First-principles data

Compound  Space group  Theory  Result
WMo3  R-3m  r2SCAN  Raman efficiency dS/dΩ of the most intense line 0 ×10⁻⁹ per cm per sr; sum of the scattering efficiencies of all Raman lines 0 ×10⁻⁹ per cm per sr
antiperovskite Ba3SnO  #221  r2SCAN+rVV10  Raman efficiency dS/dΩ of the most intense line 0 ×10⁻⁹ per cm per sr; sum of the scattering efficiencies of all Raman lines 0 ×10⁻⁹ per cm per sr
HfRh3B  #221  r2SCAN  Raman efficiency dS/dΩ of the most intense line 0 ×10⁻⁹ per cm per sr; sum of the scattering efficiencies of all Raman lines 0 ×10⁻⁹ per cm per sr
ReO3-type ScF3  -  r2SCAN  Raman efficiency dS/dΩ of the most intense line 0 ×10⁻⁹ per cm per sr; sum of the scattering efficiencies of all Raman lines 0 ×10⁻⁹ per cm per sr; average electronic dielectric constant 2.12